First-principles data

At the HSE06 hybrid DFT level, the (110) face of Ga₂ScLa in Fm-3m (film 7.5 angstroms in thickness) shows a theoretical electronic band gap of 0.00 eV.

According to PBEsol+D3(BJ), the (010) face of Cu₂SiS₂Se in Imm2 (film 22.0 angstroms in thickness) has a theoretical electronic band gap of 0.37 eV.

According to evGW@r²SCAN, Zn₃MgS₂Se₂ in Pm has a theoretical electronic band gap of 3.66 eV.

At the HSE06 hybrid DFT level, the (100) face of CrV₅ in Cmmm (film 8.3 angstroms in thickness) shows a theoretical electronic band gap of 0.00 eV.

According to TM, Mn₄PtPd₂Co₂ in C2/m has a theoretical electronic band gap of 0.00 eV.

According to v2-sregTM, Pt3Pd in P63/mmc has a theoretical electronic band gap of 0.00 eV.

At the HISS level, FeMn₂ in C2/m shows a theoretical electronic band gap of 0.00 eV.

According to DFT-LDA, the (010) face of Bi₂Ti in Fddd (film 5.1 angstroms in thickness) has a theoretical electronic band gap of 0.00 eV.